First-principles data

Within r²SCAN+rVV10, TiAl(101) on ZrO2(−111) (baddeleyite structure) is found to have an equilibrium interfacial distance d_0 of 1.23 Å. Within r²SCAN+rVV10 with HSE06 band edges, the orthorhombic SrCaGe(001)/orthorhombic SrCaSi(001) heterojunction is found to have a band offset VBM(SrCaGe) − VBM(SrCaSi) of 0.0788 eV and a band offset CBM(SrCaGe) − CBM(SrCaSi) of 0.0938 eV. Within r²SCAN with HSE06 band edges, NiGe on InGaAs2(110) (remark: this method failed a lab check: a barrier's change between two contacts on one III–V crystal; this method failed a lab check: a barrier's change between two nitrides or other such compounds on Si or Ge) is found to have a φ_Bn of -0.0662 eV and a φ_Bp of 0.585 eV. ZnIn2SnN4 in Pmn2_1 was studied in DFT-r2SCAN, where its E_f equals -0.1 eV atom⁻¹.